| formula | space group | case | theory | result |
|---|---|---|---|---|
| aluminum nitride (AlN) | - | O interstitial, charge -2, C3v symmetry | r2SCAN | mean distance from O to 3 Al neighbours (for the defect's O) 1.789 Å; net spin moment 0 μB |
| alpha-aluminum oxide | No. 167 | interstitial O, charge -2, C2 symmetry | RPBE at r2SCAN's lattice | mean distance from O to 3 Al neighbours (for the defect's O, 80-site cell, one k-point) 1.882 Å |